DFT results

- rhombohedral TiW2Nb3C3 (space group R3): MACE-MPA-0 (machine-learned potential) lowest zone-center optical phonon frequency (negative if imaginary) 108.5 1/cm